formula, space group, functional, volume [Å³/atom]
LiCaCoF6, P-31c, r²SCAN, 12